DFT results

EuAlF5 (space group Immm) was studied in DFT-HSE06, where its calculated energy gap equals 3.20 eV.
Y2CoO5 (space group Pnma) was studied in r2SCAN+U, where its calculated energy gap equals 0.00 eV.
Within DFT-HSE06, Ca4Te3I2 (space group C2/m) is found to have a calculated energy gap of 2.85 eV.
Within DFT-HSE06, MgSbO2Cl (space group P21/m) is found to have a calculated energy gap of 4.30 eV.
NaTlUSe3 (space group P21/m) was studied in r2SCAN+rVV10, where its calculated energy gap equals 0.00 eV.
Mg8Pt2Ag (space group Imm2) was studied in DFT-r2SCAN, where its calculated energy gap equals 0.00 eV.
Within r2SCAN+rVV10, Ag7Te5 (space group C2/m) is found to have a calculated energy gap of 0.00 eV.
KSr2Ta3O10 (space group P4/mmm) was studied in DFT-HSE06, where its calculated energy gap equals 3.56 eV.
Ta3WSe8 (space group Cm) was studied in DFT-HSE06, where its calculated energy gap equals 0.00 eV.
Within DFT-r2SCAN, Ru2Si (space group Pnma) is found to have a calculated energy gap of 0.00 eV.
Within DFT-HSE06, Rb2Na2OsO6 (space group C2/m) is found to have a calculated energy gap of 2.53 eV.
CsHg(SO4)2 (space group P-3) was studied in DFT-HSE06, where its calculated energy gap equals 0.00 eV.
IrPtZnAl (space group P4mm) was studied in DFT-r2SCAN, where its calculated energy gap equals 0.00 eV.
Zr2O (space group P-31m) was studied in DFT-r2SCAN, where its calculated energy gap equals 0.00 eV.
Within r2SCAN+rVV10, Cs3Nd2SmS6 (space group C2/m) (remark: 4f levels left out) is found to have a calculated energy gap of 2.40 eV.
Ca2LaMg (space group I4/mmm) was studied in DFT-r2SCAN, where its calculated energy gap equals 0.00 eV.
Within DFT-HSE06, TlScSe4 (space group P4/nbm) is found to have a calculated energy gap of 0.77 eV.
Cs4KPu3Cl12 (space group Im-3m) was studied in DFT-HSE06, where its calculated energy gap equals 0.00 eV.
La2Ni3IrSi4 (space group P4mm) was studied in DFT-r2SCAN, where its calculated energy gap equals 0.00 eV.
KNa2SbF6 (space group R3) was studied in DFT-HSE06, where its calculated energy gap equals 5.92 eV.
C4H5N5O2 (space group P21/c) was studied in r2SCAN+rVV10, where its calculated energy gap equals 4.13 eV.
Within r2SCAN+rVV10, CsReCl6 (space group C2/c) is found to have a calculated energy gap of 0.00 eV.
Within DFT-HSE06, Y3FeAlS7 (space group P63) is found to have a calculated energy gap of 2.50 eV.
MgIr3B (space group P-62m) was studied in DFT-r2SCAN, where its calculated energy gap equals 0.00 eV.
Within DFT-HSE06, Y2CoRhO6 (space group P21/c) is found to have a calculated energy gap of 2.57 eV.
Within DFT-HSE06, CrTi6S12 (space group C2/m) is found to have a calculated energy gap of 0.00 eV.
Within DFT-HSE06, Ag2Rh3O8 (space group C2/m) is found to have a calculated energy gap of 0.41 eV.
Within DFT-HSE06, Sc2NS (space group P63/mmc) is found to have a calculated energy gap of 0.00 eV.
Within DFT-r2SCAN, Y3Ni8Ga (space group R3m) is found to have a calculated energy gap of 0.00 eV.
Cs2Pd3S4 (space group P63/mmc) was studied in r2SCAN+rVV10, where its calculated energy gap equals 1.58 eV.
Within DFT-HSE06, C10H8I2N2O2Pb (space group C2/c) is found to have a calculated energy gap of 3.09 eV.
TiV3S8 (space group P63mc) was studied in DFT-HSE06, where its calculated energy gap equals 0.15 eV.